| Compound | Space group | System | Theory | Work function [eV] |
|---|---|---|---|---|
| tetragonal PtIr2Er | P4/mmm, tetragonal | (210) surface plane | PBEsol | 4.20 |